We ran GGA-PBEsol on ZrMn6GaSi5 (P-6m2) and found that its formation energy is -0.52 eV per atom.
When Cr3Ge (Pm-3n) is calculated with SCAN (remark: doubtful: it includes the strain energy of another functional's geometry), the formation energy is -0.14 eV per atom.